| Compound | Case | Functional | Remark | ΔBE(Cl 2p3/2) vs. Cl bonded to Hf in HfCl4(g) [eV] | Cl 2p3/2 CLS in the initial-state approximation, relative to Cl bonded to Hf in isolated HfCl4 molecules [eV] | Screening contribution to the Cl 2p3/2 binding energy shift with respect to Cl bound to Hf in gaseous HfCl4 [eV] |
|---|---|---|---|---|---|---|
| hydroxylated wurtzite ZnO(0001), with 5.6 bridging OH per nm² | Cl atom (in Cl3Hf; bonded to Hf, and to Zn of the surface; one of 2 alike) of the adsorbed product of the step O-H* + HfCl4 → O-HfCl3* + HCl, coverage 0.92 per nm² | r2SCAN ΔSCF on r2SCAN+rVV10 geometries | not checked against measurements; the slab has an unscreened polarization field; the product may have lower forms | -4.16 | -2.84 | -1.32 |